Computed values

| crystal | space group | system | theory | remark | energy relative to the P-3m1 order with 25% unlike pairs [meV/atom] |
|---|---|---|---|---|---|
| ordered PtS₀.₅Se₁.₅ | P3̄m1, No. 164 | ordered P3̄m1 structure with 12% unlike-atom pairs | LDA | doubtful: it includes the strain energy of another functional's geometry | -1.908 |